Simulation summary

The reaction Sn* + 4 F* + 4 CH3SH(g) → Sn vacancy + Sn(SCH3)4(g) + 4 HF(g) at a top Sn atom (originally bonded to 5 O and 1 F) on fluorinated rutile SnO2(110) (9.3 F/nm²) (periodic surface cell, 1.29 nm² in area) was studied in rev-vdW-DF2//r2SCAN+rVV10 (remark: r2SCAN+rVV10 missed its lab check on which materials etch; sensitive to the slab's thickness), where its energy change of the overall reaction per etched atom equals 3.96 eV.
Within r2SCAN+rVV10, the band of the Mo-F stretch of F bonded to Mo and W (mixed with the W-F stretch of F bonded to Mo and W; 2 modes per cell) at the reacting site after the step WF4* → WF3* + F* (earlier: WF6 dissociates at its bond to F, then the fragment gives F to the face) on bare Mo(110) (1.1 nm² cell) (remark: such values missed their lab check in r2SCAN+rVV10; the product may have lower forms) is found to have a harmonic frequency ω of the band's lowest-frequency mode of 351 cm-1 and an ω_harm (highest mode of the band) of 363 cm-1.
Within finite-field PBEsol, those unreacted O-H bonds that were held in place (5 per cell) around the step O-H* + Si(nPr)Cl3 → O-SiCl3* + C3H8 on α-cristobalite SiO2(101) with 4.9 single silanols per nm² (1.6 nm² cell) (remark: not checked against measurements; each bond is taken as a local mode) is found to have a summed IR stretch intensity (before the step, E ⊥ surface) of 35 km/mol.
Within DFT (PBEsol), substitutional Ge on the Au site at the 1/2⟨110⟩ 60° dislocation in Au (space group Fm-3m, cubic) (slip vector 1/2⟨110⟩ on (111), line sense along ⟨110⟩, one defect per 8.7 Å of dislocation length) is found to have a nearest-neighbor distance of Ge in the bulk of 2.87 angstrom and a q_Löwdin(Ge), bulk of -0.76 e.
Within LAK on r2SCAN geometries, cubic BN (F-43m) doped with Se on 3.12% of the N sites (2.7×10²¹ cm⁻³) (neutral dopants in a periodic supercell, undoped r2SCAN lattice parameters, without SOC) (remark: not checked against measurements) is found to have an impurity potential seen by electrons 0.00 eV from E_C at a crystal momentum transfer of 1.74 Å⁻¹ (rms matrix element × V_cell) of 56 eV Å³.
AlNi (space group Pm-3m, cubic) (sheared along [1-10] on (110), cell otherwise free to relax) was studied in DFT (r2SCAN), where its small-strain shear modulus equals 42 GPa.
Within ωB97M-V/C-PCM//B3LYP-D4, Ge-H bond cleavage in Ge(SiH3)3-H (SiGe cluster model) by aqueous NH2O⁻ (associative pathway, 3 additional explicit waters, etchant concentration 1 mol/L) (remark: this method missed its lab check; ωB97M-V's barriers for Ge and SiGe are far above those from measured etch rates) is found to have an overall free-energy barrier ΔG‡ (25 °C, largest climb from the reactants or any earlier minimum) of 125.1 kJ/mol and a log10 k (Eyring, per bond, k in s⁻¹, 25 °C, 1 M etchant) of -9.1.
Within hybrid DFT (HSE06), an O vacancy near the interface of HfO2 on Ge(001) (1.2 Å into the amorphous HfO2 from interface 1, the upper (001) face of Ge against HfO2, total charge +1, reaction: H in the O vacancy → the vacancy + H on a nearby anion) (remark: one path at one site in one model; the products have a lower arrangement; not checked against measurements) is found to have a reverse reaction barrier of 0.52 eV and a reaction energy ΔE_r (E_FS − E_IS) of -0.20 eV.
Within PBE0-D3(BJ) on r2SCAN+rVV10 geometries, the reaction Ge-Ge + HF → Ge-F + H-Ge of one molecule with one Ge-Ge bond in amorphous GeSe (at one 2.55 Å bond picked as typical, with the attacked Ge bonded to 2 Se and 2 Ge, and the leaving Ge to 3 Se and 1 Ge at angles of 105°, 115° and 132° to the bond) (remark: barely checked against measurements; a learned potential made the glass; probably about 0.2 eV too low, to judge by coupled cluster on molecules) is found to have a saddle-point energy (isolated molecule + pristine glass taken as zero) of 1.49 eV and an E_TS − E(lowest state of the molecule beside the bond) of 1.12 eV.
Within rev-vdW-DF2, an ordered monolayer of the thiol C7H8S (R-SH → RS* + ½ H2, R = benzyl) on bare TiN(100) (3.2 molecules per nm², 2 per cell) (remark: not checked against measurements) is found to have an energy of reaction per attached molecule starting from the unfunctionalised substrate and the gas (negative if downhill) of -1.56 eV, a ΔE_rxn per unit area (vs uncoated surface + gas, negative if exothermic) of -5.0 eV/nm² and a bare-surface work function Φ_0 of 3.18 eV.
Within PBEsol+SOC + Landauer transport, Mg at the Σ9 symmetric tilt GB in fcc Ir with boundary plane (114) and tilt axis [1-10] (taking the place of iridium atoms, 3.19 solute atoms per square nanometre) (remark: the same calculation in r2SCAN missed its lab check on pure metals' clean boundaries; a lower structure may exist; may not be converged) is found to have an excess specific resistance relative to the clean boundary of 0.31 fΩ m², a resistance-area product of 0.894 fΩ m², a mean probability of electron backscattering at the interface of 63.5 % and a conductance per area from the Landauer formula of 0.7105 ×10¹⁵ S/m².
Hg_Ge in rutile GeO2 (charge +1, spin 1/2, about D2h symmetry, nucleus: Ge with 6 O at 1.83 to 1.91 Å, 3.5 Å from the atom with the most spin, mean of 4 alike) was studied in hybrid DFT (HSE06), where its C_Q(⁷³Ge) equals 26.4 MHz, its EFG asymmetry parameter η equals 0.26, its atomic spin population (Voronoi partitioning) equals 0.000 electrons, its local s-channel spin population (PAW-sphere projection) equals -0.001 electrons and its d-orbital spin population in the atom's PAW sphere equals 0.002 electrons.
Within r2SCAN molecular dynamics, one impact of a neutral 50 eV Ar atom on F/Si(100) at a coverage of 13.5 atoms/nm² (starting from the clean p(2×2) buckled-dimer surface) (along the normal, aimed 0.1 Å from the highest Si atom, closest distance of the line 1.30 Å to F 0.8 Å above the top and 1.50 Å to F 0.6 Å above the top, with the slab at 0 K, depths taken from the host's highest atom, positive beneath, negative above) (remark: one trajectory, not a mean) is found to have a projectile d_NN (t = 0.8 fs) of 3.23 angstrom, a projectile d_NN (t = 5 fs) of 2.65 angstrom, a projectile d_NN (t = 9.2 fs) of 2.12 angstrom, a projectile d_NN (t = 13.6 fs) of 1.73 angstrom, a projectile d_NN (t = 19 fs) of 1.36 angstrom and a projectile d_NN (t = 20.2 fs) of 1.40 angstrom.
Within DFT (r2SCAN), an O atom (bonded to 4 Zn; 3.96 Å from the defect) at interstitial H (charge -1; as H on metal; nearest metals Zn at 1.7 Å, Zn at 1.8 Å, Zn at 2.8 Å, Zn at 3.3 Å and Zn at 3.4 Å) in amorphous ternary oxide containing gallium and zinc in a mole ratio of 1 to 5 (remark: such values missed their lab check; a learned potential made the glass; usually not the lowest form at this charge) is found to have an electric quadrupole coupling constant C_Q of the O-17 nucleus of -2.37 MHz and an EFG asymmetry parameter η of 0.34.
substitutional B_Si near the interface of SiO2 on a Si3N4 substrate (site with 1 N and 3 O neighbors in amorphous SiO2, 0.8 Å away from interface 2) was studied in DFT (r2SCAN) (remark: one site in one model; shallow levels aren't counted), where its thermodynamically stable charge state for all Fermi levels in the gap of amorphous Si3N4 equals -1 e.
Cl on Se's site next to P on Se's site in 2H-WSe2 (space group P63/mmc) (2H polytype, at the measured lattice, charge 0, C3v symmetry, local vibrational mode: the highest of 2) was studied in hybrid DFT (HSE06), where its wave number within the harmonic approximation equals 392 cm-1.
Al on Y's site in cubic Y2O3 (space group Ia-3) (charge +2, C2 symmetry, local vibrational mode: the 2nd highest of 2, mainly a stretch of O-Al) was studied in RPBE at r2SCAN's lattice (remark: its lab check passed, but had no case like this; may lie within the host's longitudinal optical band), where its wave number within the harmonic approximation equals 620 cm-1.
Within DFT-LDA, a bilayer of BiTeCl (Te-Bi-Cl from the bottom) sliding from AbC AbC to AbC BcA stacking (stacking written from the bottom layer up, anion sites capitalized) (remark: not checked against measurements; the LDA lacks long-range dispersion) is found to have an interlayer binding energy for AbC AbC stacking of 9.51 meV Å⁻².
A primary knock-on nitrogen atom in BN (space group F-43m, cubic) (PKA coordinated by 4 B, 184-atom supercell, 0 K, recoil about 3° off [110] and 33° from the direction to a bonded neighbor, impact parameter 0.1 Å with the N atom 2.5 Å ahead, single trajectory, PKA energy 29.7 eV) was studied in HSE06 on r2SCAN geometries (remark: not checked against measurements), where its excess potential energy ΔE_pot over the pristine lattice at the trajectory's highest-energy snapshot equals 24.37 eV.
An O atom (bonded to 1 Ga and 2 Zn; 1.56 Å from the defect) at interstitial H (charge -1; as a hydroxyl; nearest metals Zn at 2.3 Å, Zn at 2.4 Å, Ga at 2.6 Å, Zn at 2.6 Å and In at 3.0 Å) in amorphous indium gallium zinc oxide with an atomic ratio of In:Ga:Zn = 1:3:6 was studied in LAK on r2SCAN geometries (remark: such values missed their lab check; a learned potential made the glass; metals trap two of the electrons, and in HSE06 such forms are almost never as stable as charge +1; includes a lasting rearrangement of the glass), where its electric quadrupole coupling constant C_Q of the O-17 nucleus equals 3.48 MHz.
Within DFT (r2SCAN), a Ga atom (bonded to 4 O; 2.80 Å from the defect) at an O vacancy (charge 0; the missing O was bonded to 1 In, 2 Ga and 1 Zn; nearest metals Ga at 1.5 Å, Zn at 1.8 Å, In at 2.3 Å, Ga at 2.8 Å and Zn at 3.1 Å) in amorphous indium gallium zinc oxide with an atomic ratio of In:Ga:Zn = 1:4:1 (remark: such values missed their lab check; a learned potential made the glass; the sign means little, as η is near 1) is found to have a gallium-71 quadrupolar coupling C_Q of 13.9 MHz and an EFG asymmetry parameter η of 0.96.
A surface O atom (bonded to 2 Zr, and to Zn of the adsorbate; 0.1 Å above the adsorbate-free surface's top heavy atom; one of 2 alike) beside the adsorbed product of the step ZnEt* → Zn* + Et* (earlier: ZnEt2 dissociates at its bond to Et) on bare m-ZrO2(-111) surface (coverage = 0.75/nm2) was studied in HSE06 ΔSCF on r2SCAN+rVV10 geometries (remark: its lab check passed, but had no case like this; the product may have lower forms), where its O 1s core-level binding energy (CLBE, from the surface's pre-adsorption vacuum level, aligned to one measured peak) equals 534.93 eV and its O 1s chemical shift referenced to the substrate's own O 1s line equals -0.24 eV.
The reaction GaCl3(g) → GaCl2* + Cl* (dissociative adsorption; GaCl2 goes to the N rest atom and Cl to the Al adatom) at an adatom and the nearest rest atom (bare Al and bare N) on clean AlN(000-1)-2×2 with Al adatoms (1.00 nm² cell) was studied in r2SCAN+rVV10 (remark: not checked against measurements), where its adsorption energy before reaction (negative if bound) equals -5.31 eV.
Within HSE06 on r2SCAN geometries, an In atom (bonded to 6 O; 2.83 Å from the defect) at interstitial H (charge +1; as a hydroxyl; nearest metals Ga at 2.3 Å, Zn at 2.4 Å, Zn at 2.4 Å, Ga at 2.7 Å and Zn at 2.7 Å) in amorphous indium gallium zinc oxide with an atomic ratio of In:Ga:Zn = 1:3:2 (remark: such values missed their lab check, which had only other elements; a learned potential made the glass) is found to have a nuclear quadrupole interaction constant C_Q(¹¹⁵In) of -279 MHz.